Q: What does PBEsol ΔSCF on r²SCAN+rVV10 geometries give for a Hf atom (in HfI3; bonded to 3 I, and to 3 O of the surface) of reacted HfI4 (split into HfI3 (on Hf and O) and I (on Hf)) on hydroxylated monoclinic HfO2(-111), with 2.3 terminal OH and 2.3 bridging OH per nm² (coverage 0.76 per nm²) (remark: its lab check passed, but had no case like this; other products may be lower; less sure for a transition metal in a compound)?
A: The Hf 4f7/2 core-level shift with respect to the substrate line is 0.50 eV.